tetragonal Ca4 N1 Sn2(001) (I4$_{1}$/amd), 7.2 Å film by r²SCAN → work function 3.29 eV
Ir1 La1 Sn3, (100)-cut slab, about 10 Å thick (on the ordered crystal's own axes), with Ge for the outermost Sn by r²SCAN → work function 4.05 eV
monoclinic Br6 Cs2 I3 Rb1 (C2/m) by DSH → theoretical energy gap 3.98 eV
rhombohedral K1 Te2 Y1(10$\bar{1}$0) (R$\bar{3}$m), 5.1 Å film by r²SCAN → surface energy 0.58 J/m^2
tetragonal Al1 In1 N8 Sc6 (P$\bar{4}$2m), neutral vacancy on the Sc sublattice (site 3 of 3), 32-atom cell by HSE06 → theoretical widest gap in the density of states around E$_{F}$ 2.311 eV, theoretical electronic gap between occupied and empty levels 0.000 eV
monoclinic Al3 In2 Sb5 (Cm), Sn substitutional on In, 1 in 6 by PET-OMat-S (machine-learned potential) → substitution energy 0.46 eV
monoclinic Mo2 S2 Se1 Te1 (C2/m), atomically thin sheet, 3 layers by LDA → theoretical energy gap 0.79 eV
tetragonal Hf4 Ni1 Sn1 (P4/mcc), Bi substitutional on Sn, 1 in 4 by r²SCAN+SOC (remark: doubtful: it includes the strain energy of another functional's geometry) → substitution energy 0.78 eV
trigonal B1 La2 Pd6(0001) (P$\bar{3}$m1), 5.3 Å film by PBEsol → surface energy 0.91 J/m^2
orthorhombic Cu5 Pd4(001) (Immm), 10.6 Å film by HSE06 → near-Fermi-level density of states (DOS, window half-width ≈ 0.2 eV) 0.282 states/eV per atom
monoclinic Ge1 La1 N1 Ni2 (C2/c), neutral vacancy on the Ge sublattice, 30-atom cell, from the pure elements by LDA (remark: doubtful: it includes the strain energy of another functional's geometry) → E$_{form}$ 3.06 eV
rhombohedral Al7 As6 N1 (R3), Mg substitutional on Al (site 1 of 3), 1 in 21 by PBEsol (remark: doubtful) → net spin magnetisation per cell 0.000 μB, maximum local spin moment 0.000 μB
TiAuAl (P63/mmc), (11-20) surface, 8.8 Å film by r²SCAN+D3(BJ)+SOC → work function 4.67 eV
trigonal F2 K3 Na1 O6 P2 (P$\bar{3}$m1), neutral antisite Na on the K sublattice (6-fold site), 42-atom cell, from the pure elements by BEEF-vdW (remark: doubtful: it includes the strain energy of another functional's geometry) → E$_{form}$ 0.36 eV
monoclinic Al1 F6 In2(010) (C2/m), 3.6 Å film by r²SCAN → mean distance to the closest neighbouring atom 1.871 Å, distance between the top and bottom atomic planes of the slab 2.453 Å, shortest interatomic distance d$_{min}$ 1.788 Å
cubic B1 Bi2 Pd6(111) (Fm$\bar{3}$m), 19.3 Å film by r²SCAN → surface energy 0.81 J/m^2